crystal & space group & theory & average DOS within approximately ±0.2 eV of the Fermi level [states/eV per atom] \\
\hline
ordered Sn$_{0.25}$Ge$_{0.75}$ & R$\bar{3}$, #148 & r²SCAN+SOC & 0.191 \\